[r²SCAN+rVV10] 2H-WSe₂ (P6₃/mmc, #194), sheared by +1.12% between the [1-100] and [11-20] axes: mean NN distance = 2.530 Å, smallest first-neighbour distance of tungsten = 2.530 Å, maximum distance from W to its first-shell neighbors = 2.539 Å
[HSE] Gd₃Pb₇ (Cmmm, #65): mean density of states in a window of roughly ±0.2 eV centred on EF = 0.382 states/eV per atom, spin polarization near EF = -0.47 %, largest on-site spin moment = 7.185 Bohr magnetons
[LDA (VWN)] Ru₉Ni (P-6m2, #187): mean density of states in a window of roughly ±0.2 eV centred on EF = 0.919 states/eV per atom
[PET-OMAD-S (machine-learned potential)] W₃Mo₅ (Imm2, #44): atomic volume = 15 Å³/atom
[LAK] SnHg₅S₃TeSe₂ (Cm, #8): mean density of states in a window of roughly ±0.4 eV centred on EF = 0.192 states/eV per atom
[rVV10] C₃H₃N₇S₃ (P-1, #2): atomic volume = 13 Å³/atom
[PET-OMAD-S (machine-learned potential)] CdHg3Pb2Si2P8 (C2): E_f = 0.1 eV/atom
[GGA-PBEsol] SrRh₂SiGe (Fmm2, #42), atomic ordering with Fmm2 symmetry: E_f = -0.9 eV/atom